Calculated properties

Ti2WB2 in P4/mbm | HSE06 | bulk modulus K 252 GPa
Sr3C in Cmme, at 1.5 GPa | CHGNet 0.3.0 (machine-learned potential) | average volume per atom 32.7 Å³ per atom
RuCo3Ni2 in Amm2 | PBEsol | average volume per atom 10.9 Å³ per atom
MgLuPd4In2 in R-3m, [0001] axis strained by +1.5%, remaining dimensions unchanged | r²SCAN | mean density of states in a window of roughly ±0.2 eV centred on EF 0.358 states/eV per atom | E_strain 2.248 meV per atom | axial stress under uniaxial loading (tensile positive) 2.768 GPa
CoIrGeSi3 in R3m | MACE-MPA-0 (machine-learned potential) | bulk modulus K 168 GPa
RbCaSbI6 in P312 | PET-MAD-S 1.6 (machine-learned potential) | lowest optical phonon frequency at Γ (imaginary shown as negative) 19.88 cm^-1
Mn2RuGa in P4/mmm | r2SCAN+SOC (remark: not the ground state) | magnetic moment 1.75 μ_B/atom [experiment: Mn2RuGa (C1b, F-43m): saturation moment per atom = 0.1 μB (cubic film)]
Y5Sc3Bi6As2 in R-3m | PET-OMAD-S+D3(BJ) (machine-learned potential) | G_VRH 40.82 GPa | Young's modulus (Voigt–Reuss–Hill average) 103.1 GPa | elastic tensor component C11 124.2 GPa | elastic tensor component C12 37.36 GPa | elastic tensor component C13 56.07 GPa | elastic tensor component C33 105.4 GPa
AlAsO4 in P1 | r²SCAN | ΔE relative to the C2221 configuration 170.3 meV per atom
LaAu2SbAs in P4/nmm | PET-OMat-S (machine-learned potential) | lowest optical phonon frequency at Γ (imaginary shown as negative) -32.20 cm^-1
ordered CaAuAs0.5Sb0.5 in P3m1, +1% (0001) biaxial strain | r²SCAN | average volume per atom 24.3 Å³ per atom
Sn3STe2 in Cm | PBEsol | average volume per atom 28.4 Å³ per atom